crystal	symmetry	theory	remark	formation energy [eV per atom]
CsLiZrF₆	P312, no. 149	r2SCAN+D3(BJ)-ATM	-	-3.67
In3Sn	I4/mmm	optB88-vdW	-	0.01
Mg₂Hg₂SeTe₃	P4̄m2, no. 115	DFT-r2SCAN	-	-0.63
Sn₆S₅Se	P3̄m1, no. 164	WC	doubtful: it includes the strain energy of another functional's geometry	-0.46